First-principles data

orthorhombic Y2Co5B4 in #69 was studied in r2SCAN meta-GGA, where its states at the Fermi level per eV per atom of its element (Y 4d) equals 0.36, its states at the Fermi level per eV per atom of its element (Co 3d) equals 0.36 and its states at the Fermi level per eV per atom of its element (B 2p) equals 0.11.
Within r2SCAN meta-GGA, Sc5Ru3 in P4/mmm is found to have a states at the Fermi level per eV per atom of its element (Sc 3d) of 0.44 and a states at the Fermi level per eV per atom of its element (Ru 4d) of 0.17.
Within r2SCAN meta-GGA, monoclinic W2MoAl4Ge2 in #5 is found to have a states at the Fermi level per eV per atom of its element (W 5d) of 0.64, a states at the Fermi level per eV per atom of its element (Mo 4d) of 0.73, a states at the Fermi level per eV per atom of its element (Al 3p) of 0.077, a states at the Fermi level per eV per atom of its element (Ge 4s) of 0.014 and a states at the Fermi level per eV per atom of its element (Ge 4p) of 0.056.
Within r2SCAN meta-GGA, orthorhombic Pt2Ag3Au3 in #71 is found to have a states at the Fermi level per eV per atom of its element (Pt 5d) of 0.51, a states at the Fermi level per eV per atom of its element (Ag 4d) of 0.064 and a states at the Fermi level per eV per atom of its element (Au 5d) of 0.12.
Within r2SCAN meta-GGA, rhombohedral PtTi3Se6 in #148 is found to have a states at the Fermi level per eV per atom of its element (Pt 5d) of 0.41, a states at the Fermi level per eV per atom of its element (Ti 3d) of 0.65 and a states at the Fermi level per eV per atom of its element (Se 4p) of 0.14.
orthorhombic MnRu6Ga5 in #65 was studied in r2SCAN meta-GGA, where its states at the Fermi level per eV per atom of its element (Mn 3d) equals 0.35, its states at the Fermi level per eV per atom of its element (Ru 4d) equals 1.25, its states at the Fermi level per eV per atom of its element (Ga 4s) equals 0.014 and its states at the Fermi level per eV per atom of its element (Ga 4p) equals 0.13.
Within r2SCAN meta-GGA, hexagonal HfFeSi in #189 is found to have a states at the Fermi level per eV per atom of its element (Hf 5d) of 0.38, a states at the Fermi level per eV per atom of its element (Fe 3d) of 0.49 and a states at the Fermi level per eV per atom of its element (Si 3p) of 0.15.
Within r²SCAN+rVV10, orthorhombic TaNi2Sb2 in #62 is found to have a states at the Fermi level per eV per atom of its element (Ta 5d) of 0.64, a states at the Fermi level per eV per atom of its element (Ni 3d) of 0.42, a states at the Fermi level per eV per atom of its element (Sb 5s) of 0.028 and a states at the Fermi level per eV per atom of its element (Sb 5p) of 0.41.
Ti6CN in P-31c was studied in r2SCAN meta-GGA, where its states at the Fermi level per eV per atom of its element (Ti 3d) equals 0.89, its states at the Fermi level per eV per atom of its element (C 2p) equals 0.13 and its states at the Fermi level per eV per atom of its element (N 2p) equals 0.084.
Within r2SCAN meta-GGA, orthorhombic Ca4Cu3In in #25 is found to have a states at the Fermi level per eV per atom of its element (Ca 3d) of 0.50, a states at the Fermi level per eV per atom of its element (Cu 3d) of 0.061, a states at the Fermi level per eV per atom of its element (In 5s) of 0.033 and a states at the Fermi level per eV per atom of its element (In 5p) of 0.90.
cubic HfTiMn2 in #225 was studied in r2SCAN meta-GGA, where its states at the Fermi level per eV per atom of its element (Hf 5d) equals 0.92, its states at the Fermi level per eV per atom of its element (Ti 3d) equals 0.99 and its states at the Fermi level per eV per atom of its element (Mn 3d) equals 1.20.
tetragonal Hf3Fe2Pd in #123 was studied in r2SCAN meta-GGA, where its states at the Fermi level per eV per atom of its element (Hf 5d) equals 0.46, its states at the Fermi level per eV per atom of its element (Fe 3d) equals 0.38 and its states at the Fermi level per eV per atom of its element (Pd 4d) equals 0.19.